Calculated properties

PBEsol predicts that the band of the bend of OH bonded to Si (mixed with the motion of the slab's own bonds; Si-O stretch of OH bonded to Si; the lower in wavenumber of 2 such; 2 modes per cell) at the reacting site before the step O-HfCl3* + N2H4 → O-HfCl2(NHNH2)* + HCl (earlier: HfCl4 binds at O-H and loses Cl as HCl) on Q³ α-cristobalite SiO2(101) surface (4.9 SiOH nm⁻²) (computational cell 1.6 nm² in area) (remark: such values missed their lab check in r2SCAN+rVV10; less sure, as it couples to atoms that were held) has a harmonic wavenumber (intensity-weighted mean) of 847 cm-1.